First-principles data

A film with its surfaces parallel to the (11-20) planes of Ag-Zn-Ga compound AgZnGa (thickness: approx. 9 Å) was studied in DFT-HSE06, where its calculated VBM–CBM gap equals 0.00 eV.

Within DFT (LDA), rubidium silver sulfide (RbAgS3) (space group C2/c) is found to have a calculated VBM–CBM gap of 1.37 eV.

the Ti-Nb-Cu compound TiNb2Cu (space group P4mm) was studied in BEEF-vdW, where its calculated VBM–CBM gap equals 0.00 eV.

Within r²SCANh, magnesium tin oxide (MgSn2O3) (space group C2/m) is found to have a calculated VBM–CBM gap of 2.50 eV.

Within SG4, Y4SiSe3 (space group I4/mmm) is found to have a calculated VBM–CBM gap of 0.00 eV.

Within r²SCAN-L, an ultrathin sheet of tantalum tungsten sulfide (Ta2W3S10) (space group Cm) (2L) is found to have a calculated VBM–CBM gap of 0.00 eV.

Within SCAN+rVV10, LaRhGa3 (space group I4mm) is found to have a calculated VBM–CBM gap of 0.00 eV.

A film with its surfaces parallel to the (11-20) planes of CuO2Br (thickness ≈ 9 Å, indices referred to the ordered cell, Ag substituted for the outermost Cu) was studied in DFT-r2SCAN, where its calculated VBM–CBM gap equals 0.00 eV.

A (11-20) film of Ag5Al (about 9 Å thick ({110} on the underlying cubic axes), with Au for the outermost Ag) was studied in HISS, where its calculated VBM–CBM gap equals 0.00 eV.

Within DFT-HSE06, a film with its surfaces parallel to the (100) planes of Sr-Ca-Zn compound SrCa2Zn2 (thickness ≈ 9 Å, indices referred to the ordered cell, Li substituted for the outermost Ca) is found to have a calculated VBM–CBM gap of 0.00 eV.

Within DFT-PBEsol, the (100) surface of Ba4SbTe2Br (space group I4/mmm) (6.9 Å film) is found to have a calculated VBM–CBM gap of 0.86 eV.

The (010) surface of rubidium titanium fluoride (Rb2TiF5) (space group Immm) (film thickness 15.8 Å) was studied in DFT-HSE06 (remark: doubtful), where its calculated VBM–CBM gap equals 0.91 eV.

B1 PbSe was studied in DFT-PBEsol (remark: doubtful: the gap is so narrow that the bands may be crossed or inverted), where its calculated VBM–CBM gap equals 0.11 eV. As measured, PbSe (Fm-3m) has a band gap of 0.26 eV (rocksalt, direct).

The (11-20) surface of ordered Hf0.25Zr0.5Ti0.25N (space group P-6m2) (film thickness 7.7 Å) was studied in DFT-HSE06, where its calculated VBM–CBM gap equals 0.00 eV.

The (110) surface of Pt-Pd-Ni compound Pt3PdNi4 (space group P4mm) (film thickness 3.8 Å) was studied in DFT-r2SCAN, where its calculated VBM–CBM gap equals 0.00 eV.

AgSb (space group P21/m) was studied in HSEsol, where its calculated VBM–CBM gap equals 0.00 eV.